Simulation summary

DFT-PBEsol run on Ti-substituted ZrO₂ (monoclinic, P21/c) with a Ti cation fraction of 6.25%, film constrained in plane to the (001) net of the polar phase, biaxially strained by -2%, own lowest-energy orientation, alloy modeled by one Zr₃₀Ti₂O₆₄ SQS (remark: not checked against measurements) finished: energy relative to the polar Pca21 film = -47.2 meV per formula unit
CCSD(T)//ωB97X-D3(BJ) run on gaseous Sc(SH)3, name: tris(sulfanyl)scandium (remark: not checked against measurements) finished: vertical ionization energy = 10.10 eV, adiabatic ionization energy = 9.16 eV, vertical electron affinity = 1.18 eV, adiabatic electron affinity = 1.47 eV, anion vertical detachment energy = 1.71 eV
r2SCAN molecular dynamics run on HfO₂, PKA on the O sublattice, monoclinic baddeleyite, a < b < c, β = 99°, PKA coordinated by 4 Hf, 192-atom supercell at 0 K, recoil direction about 3° from [1̄00] and 43° from the direction to a bonded neighbor, impact parameter 1.2 Å to the O atom 2.2 Å ahead (remark: may be off, as a trajectory didn't conserve energy well) finished: greatest kinetic energy of any other atom (after a recoil of 20.6 eV) = 2.5 eV
DFT-PBEsol run on cubic Mo (space group Im3̄m), solute element Ag at the (110)-oriented free surface, Ag terrace adatom, non-reconstructed (5 4 1̄) slab, steps ∥ [11̄1], 11.5 Å terraces, 8.1 Å of step per adatom (remark: converged only to about 0.04 eV) finished: change in the work function from the clean surface's = -0.23 eV
r2SCAN+rVV10 run on 3R-MoS₂, point defect Na_{Mo} finished: distance from the Na atom to its nearest neighbour, S (charge 0) = 2.57 Å, displacement of the Na atom from the lattice site (charge 0) = 0.07 Å, distance from the Na atom to its nearest neighbour, S (charge -3) = 2.56 Å, displacement of the Na atom from the lattice site (charge -3) = 0.02 Å
DFT (LDA) run on polar orthorhombic (Pca21) HfO2 with Ca on 3.12% of the cation sites, compensating vacancies on 1.56% of the O sites and uncompensated vacancies on 1.56% of the O sites, stress-free, one quasi-random Hf31CaO62 cell (remark: not checked against measurements) finished: lattice constant a = 5.182 Å, lattice constant b = 4.976 Å, lattice constant c = 5.010 Å
r2SCAN-D4/SMD//B3LYP-D4 run on OH⁻-mediated Ge–O bond scission in the GeO₂ model cluster Ge(OH)F₂-OGe(OH)₃ in water, explicit solvation by 3 further H2O, 1 mol dm⁻³ etchant, by an associative mechanism (remark: this method missed its lab check) finished: Gibbs energy of the fifth transition state relative to the separated reactants (2 H transfers, 25 °C) = -63.2 kJ/mol, Gibbs energy of the fifth intermediate relative to the separated reactants (adduct, 25 °C) = -74.8 kJ/mol, Gibbs energy of the sixth transition state relative to the separated reactants (Ge-O breaks, 25 °C) = -72.6 kJ/mol, Gibbs energy of the product complex relative to the separated reactants (25 °C) = -103.5 kJ/mol
CCSD(T)//PBE0-D3(BJ) run on gas-phase reaction WO2I2 → WOI2 + O (remark: not checked against measurements) finished: reaction enthalpy at 298 K = 675.4 kJ/mol
rev-vdW-DF2//r2SCAN+rVV10 run on MeOH adsorbed on bare β-Ga2O3(010), coverage 0.73 per nm², intact (remark: the surface is metastable, as it has a lower form) finished: adsorption energy (negative if bound) = -1.70 eV
rev-vdW-DF2//r2SCAN+rVV10 run on α-cristobalite SiO₂(101) with single silanols (one OH per surface Si) at 4.9 per nm², reaction O-Hf(OMe)3* + H2S → O-Hf(OMe)2(SH)* + MeOH (co-reactant's ligand exchange; following O-H* + Hf(OMe)4 → O-Hf(OMe)3* + MeOH; the grafted Hf is bonded to one O and one OH of the surface), surface cell area 1.63 nm² (remark: not checked against measurements) finished: adsorption energy before reaction (negative if bound) = -0.39 eV, reaction energy (from the separated reactants to the separated products) = 0.31 eV, reaction energy (from the separated reactants to the adsorbed products, before desorption) = -0.48 eV, desorption energy of the gaseous product = 0.79 eV
RPBE run on pseudomorphic Zn overlayer on Hf(0001) (remark: the same calculation in r2SCAN+rVV10 missed its lab check on wetting; the slab's magnetism may be an artefact) finished: energy per atom to add monolayer 1 from the unstrained bulk metal (negative if it wets) = -0.35 eV, energy per atom to add monolayer 2 from the unstrained bulk metal = -0.02 eV, energy per atom to add monolayer 3 from the unstrained bulk metal = -0.01 eV, change in surface energy from the first monolayer, against the bulk metal = -0.62 J/m², binding energy per atom of the first monolayer against free atoms (positive if bound) = 1.09 eV, energy per atom to bury the first monolayer under the substrate's top layer = 0.48 eV
r2SCAN+rVV10 on rev-vdW-DF2 geometries run on unmodified TiN (100) surface, ordered monolayer of the alkyne C10H18 (R-C≡CH → RCC* + ½ H2, R = octyl), molecular coverage 3.2 nm⁻², 2 per periodic cell (remark: this kind of calculation missed its lab check; such changes were mostly too negative) finished: change in work function on coating = 0.93 eV
B2GP-PLYP-D3(BJ)//ωB97X-D3(BJ) run on gas-phase dissociation Rh(Me-amd)(CO) → Rh(CO) + Me-amd, Me-amd: N,N'-dimethylacetamidinato (remark: not checked against measurements) finished: bond dissociation energy at 0 K = 3.37 eV
r2SCAN+rVV10//rev-vdW-DF2 run on dissociation of adsorbed HF into adsorbed F and H on Co/Si-terminated CoSi(100) (remark: the same calculation in rev-vdW-DF2 missed its lab check; the slab's lower magnetic state isn't used) finished: activation barrier from the adsorbed reactant = 0.55 eV, energy of the transition state relative to the gas-phase reactant = 0.15 eV
RPBE//rev-vdW-DF2 run on HCOOH* → COOH* + H* on Ru(0001) (remark: not checked against measurements) finished: reaction energy (each species adsorbed separately) = -0.55 eV
HSE06-D3(BJ)//r2SCAN+rVV10 run on clean Si(001)-(2×1) terraces separated by rebonded SB steps, reaction H2O(g) → OH* + H* (dissociative adsorption) at two neighbouring rebonded atoms at a step's foot (bare Si and bare Si), surface cell area 4.73 nm² (remark: r2SCAN+rVV10 missed its lab check on barriers; a structure isn't fully relaxed; its electronic state is in doubt; the steps were kept buckled, though a level form with spins is lower in some methods) finished: reverse barrier = 1.99 eV
LAK on r2SCAN geometries run on non-crystalline InGaZnO₄, O atom (neighbours Zn at 2.04 Å (which has 4 O), In at 2.08 Å (4 O), In at 2.29 Å (6 O), In at 2.45 Å (5 O); 2.83 Å from the defect) at an O vacancy holding one H (charge +1; as H on metal; the missing O was bonded to 1 In and 2 Zn; nearest metals Zn at 2.0 Å, In at 2.1 Å, Zn at 2.3 Å, Ga at 2.8 Å and Ga at 3.0 Å) (remark: such values missed their lab check; a learned potential made the glass) finished: quadrupole coupling C_Q of ¹⁷O = 2.85 MHz, field-gradient asymmetry η = 0.65
ωB97M-V/SMD//B3LYP-D4 run on the aqueous cleavage of the Ge-O bond of Ge(OH)3-OSi(OH)3 (a cluster model of SiGe's oxide) by water, 3 further explicit waters, in pure water, associative path (remark: this method missed its lab check; the change with temperature is unreliable) finished: Gibbs energy barrier at 80 °C (largest rise from the reactants or any minimum reached first) = 62.1 kJ/mol, log10 of the Eyring rate per bond in s⁻¹ (80 °C, in pure water) = 3.7, Gibbs energy barrier at 160 °C (largest rise from the reactants or any minimum reached first) = 79.9 kJ/mol, log10 of the Eyring rate per bond in s⁻¹ (160 °C, in pure water) = 3.3
PBE0-D3(BJ)//ωB97X-D3(BJ) run on gaseous W(NtBu)2, name: bis(tert-butylimido)tungsten (remark: not checked against measurements) finished: vertical ionization energy = 6.51 eV, adiabatic ionization energy = 6.46 eV, vertical electron affinity = 1.00 eV, adiabatic electron affinity = 1.18 eV, anion vertical detachment energy = 1.43 eV
r2SCAN ΔSCF on r2SCAN+rVV10 geometries run on clean NiAl(110) slab, Cl atom (bonded to Al and 2 Ni of the surface) of adsorbed atomic Cl, 1.08 nm⁻² coverage (remark: not checked against measurements) finished: core-level Cl 2p3/2 binding-energy shift (relative to Cl bonded to H in gaseous HCl, after adding the adsorbate-free surface's work function) = -3.71 eV, initial-state part of the Cl 2p3/2 shift (relative to Cl bonded to H in gaseous HCl, after adding the adsorbate-free surface's work function) = 0.69 eV, final-state (screening) part of the Cl 2p3/2 shift (relative to Cl bonded to H in gaseous HCl, after adding the adsorbate-free surface's work function) = -4.40 eV
RPBE//r2SCAN+rVV10 run on (010) surface of YF₃, reaction Y* + 3 F* + HCOOH(g) → Y vacancy + YF2(HCOO)(g) + HF(g) at a top Y atom (originally bonded to 8 F), surface unit cell of 1.66 nm² (remark: r2SCAN+rVV10 missed its lab check on which materials etch) finished: overall reaction energy per atom removed = 3.27 eV
harmonic transition-state theory on rev-vdW-DF2 run on conversion of (acac)Al(CH₃CH(CH₂)CH₃)2* to (acac)Al(CH₃CH(CH₂)CH₃)* plus CH₃CH(CH₂)CH₃* on IrAl(110) terminated by both Al and Ir atoms, acac: acetylacetonate (remark: this method missed its lab check on barriers; DFT didn't follow the whole path) finished: log10 of the forward rate constant in s⁻¹ (200 °C) = 7.3, log10 of the forward rate constant in s⁻¹ (300 °C) = 8.1, log10 of the forward rate constant in s⁻¹ (400 °C) = 8.6, log10 of the backward rate constant in s⁻¹ (300 °C, per site at unit coverages) = -1.1, log10 of the reaction probability per collision from the gas (300 °C) = 0.0
LAK run on tetragonal Zr₄CuP (space group P4/mcc), relaxed using the r2SCAN functional finished: ballistic conductance per area (across the (001) plane) = 0.506 ×10¹⁵ S/m², ballistic conductance per area (across the (100) plane) = 0.354 ×10¹⁵ S/m², ballistic conductance per area (across the (110) plane) = 0.364 ×10¹⁵ S/m², ballistic conductance per area (across the (101) plane) = 0.471 ×10¹⁵ S/m², ballistic conductance per area (across the (111) plane) = 0.454 ×10¹⁵ S/m²
r2SCAN+rVV10 run on bare RuAl(110), surface Ru atom (bonded to H, 6 Al and 4 Ru; level with the adsorbate-free surface's top heavy atom; one of 2 alike) beside reacted GeH4 (split into GeH2 (on Ru) and 2 × H (on Ru)), coverage 1.00 per nm² (remark: other products may be lower) finished: bond length Ru-H = 1.86 Å, shortest bond length Ru-Al = 2.56 Å, longest bond length Ru-Al = 2.61 Å, shortest bond length Ru-Ru = 2.94 Å, longest bond length Ru-Ru = 3.01 Å